crystal & space group & theory & n (λ = 589 nm, E nearly ⊥ bc) & refractive index along the b axis at 589 nm & principal refractive index at 589 nm (axis inclined 10° to c) \\
\hline
C8H12N6NiO2S2 & P21/c, #14 & r2SCAN+rVV10 shifted to the HSE06 gap & 1.57 & 1.68 & 1.73 \\